Computed values

Compound & Case & Method & Remark & C 1s binding energy (referenced to the vacuum level of the adsorbate-free surface, calibrated to one measured line) [eV] \\
\hline
α-cristobalite SiO$_{2}$(101) surface with 4.9 single silanol groups per nm² & C atom (in C9H17HfN2; bonded to 3 H and N; one of 4 alike) of the adsorbed product of the step O-H* + HfCp(NMe2)3 → O-Hf(C5H5)(NMe2)2* + HNMe2, adsorbed at an areal density of 0.61/nm² & HSE06 ΔSCF on r2SCAN+rVV10 geometries & its lab check passed, but had no case like this; the product may have lower forms & 291.14 \\